Computed values

low-density a-InGaZnO₄ model with ρ = 4.75 g·cm⁻³, O atom (bonded to 1 In, 1 Ga and 1 Zn at 1.84 to 2.12 Å), defect-free, quenched sample 5 by LAK on r2SCAN geometries (remark: such values missed their lab check; a learned potential made the glass) → quadrupole coupling C_Q of ¹⁷O 3.41 MHz